Simulation summary

Compound & System & Theory & Remark & Band center of the lowest majority-spin V d-derived CB state above the valence-band maximum [eV] & Bottom of the lowest majority-spin V d level in the conduction band, above the valence band edge [eV] & E_top(lowest majority-spin V d, CB) − E_VBM [eV] & Occupation of the lowest majority-spin V d state in the CB [%] & Localization on V of the lowest majority-spin V d level in the CB [%] \\
\hline
InGaZnO4 (R3m) with V on 11.1% of the In sites (1.4×10²¹ cm⁻³) & crystal with Ga and Zn in separate layers, periodic array of neutral dopants, at the undoped r2SCAN lattice, site symmetry m, no spin-orbit coupling & r2SCAN & not checked against measurements; another form is close in energy, and other methods may prefer it; the relaxation didn't fully converge & 2.53 & 2.50 & 2.54 & 0.0 & 86 \\